Calculated properties

| Compound | Symmetry | Case | Method | Remark | Substitution energy E_sub [eV] |
|---|---|---|---|---|---|
| ordered GaP0.25Sb0.75 | R3m, rhombohedral | magnesium dopant on a gallium site (MgGa) (site 1 of 4), 1 in 16 | DFT-LDA | doubtful: it includes the strain energy of another functional's geometry | 0.48 |
| stannite Cu2CdSnSe4 | I-42m | Si substituting for Se, 1 in 16 | DFT-LDA | doubtful: it includes the strain energy of another functional's geometry | 2.11 |
| Ni5Si | P-62m, hexagonal | manganese dopant on a nickel site (MnNi) (next to 9 Ni and 3 Si), 1 in 30 | DFT (PBEsol) | - | 0.17 |
| Ca2IrAgC | P4/mmm | Pb substituting for Ag, 1 in 6 | DFT-LDA | doubtful: it includes the strain energy of another functional's geometry | -0.75 |